DFT results

Hf2Ru3Ni4 (#12) by GGA-PBEsol => density ρ 11.91 g/cc, mean NN distance 2.478 angstrom, lattice parameter a 4.865 angstrom, unit-cell edge length b 8.486 angstrom, c-axis lattice parameter 6.321 angstrom, β angle of the conventional unit cell 107.0 deg
IrPt4Ag3 (#156) by GGA-PBEsol => density ρ 17.45 g/cc, mean NN distance 2.748 angstrom, lattice parameter a 2.756 angstrom, c-axis lattice parameter 18.75 angstrom, avg. NN distance at the Pt site (12 neighbors) 2.784 angstrom
ScIn2B2N5 (#160) by HSE06 => density ρ 5.373 g/cc, mean NN distance 1.806 angstrom, lattice parameter a 3.150 angstrom, c-axis lattice parameter 39.51 angstrom, avg. NN distance at the B site (4 neighbors) 1.790 angstrom
magnesium tin nitride (MgSnN2) (#8) by r²SCAN => density ρ 5.078 g/cc, mean NN distance 2.053 angstrom, lattice parameter a 11.28 angstrom, unit-cell edge length b 3.402 angstrom, c-axis lattice parameter 5.921 angstrom, β angle of the conventional unit cell 100.1 deg
MgCd3S2Se2 (R3m) by HSE06 => density ρ 4.569 g/cc, mean NN distance 2.549 angstrom, lattice parameter a 4.220 angstrom, c-axis lattice parameter 41.27 angstrom, mean first-shell distance ⟨R⟩ for the Mg site 2.443 angstrom
SnS (P63/mmc) by GGA-PBEsol => density ρ 5.271 g/cc, mean NN distance 2.888 angstrom, lattice parameter a 3.874 angstrom, c-axis lattice parameter 7.309 angstrom, shortest Sn nearest-neighbor distance 2.888 angstrom [experimental value: SnS (herzenbergite, Pnma): density 5.197 g/cm³ (calculated from cell, X-ray)]
TaFeGa5 (P4/mmm) by r²SCAN => density ρ 9.168 g/cc, mean NN distance 2.516 angstrom, lattice parameter a 4.037 angstrom, c-axis lattice parameter 6.505 angstrom, avg. NN distance at the Ta site (12 neighbors) 2.828 angstrom
cadmium oxide (CdO) (#225), +2.25% [001] uniaxial strain by r²SCAN => density ρ 8.021 g/cc, mean NN distance 2.346 angstrom, smallest first-neighbour distance of cadmium 2.346 angstrom, longest Cd bond length in the first coordination shell 2.415 angstrom, average transverse strain -0.684 % [experimental value: unstrained CdO (cubic, Fm-3m): density 8150 kg/m³ (298 K)]
Al3PBi2 (#123) by r²SCAN => density ρ 6.782 g/cc, mean NN distance 2.919 angstrom, lattice parameter a 3.332 angstrom, c-axis lattice parameter 11.69 angstrom, mean first-shell distance ⟨R⟩ for the Al site 3.135 angstrom
Ga2Al2PSb3 (#5) by r²SCAN => density ρ 4.582 g/cc, mean NN distance 2.495 angstrom, lattice parameter a 13.35 angstrom, unit-cell edge length b 5.984 angstrom, c-axis lattice parameter 5.983 angstrom, β angle of the conventional unit cell 116.6 deg
Sc6CoSe2 (#189) by r²SCAN => density ρ 4.593 g/cc, mean NN distance 2.758 angstrom, lattice parameter a 7.440 angstrom, c-axis lattice parameter 3.670 angstrom, avg. NN distance at the Co site (6 neighbors) 2.574 angstrom
OsIn2 (Fddd) by GGA-PBEsol (remark: doubtful) => density ρ 12.87 g/cc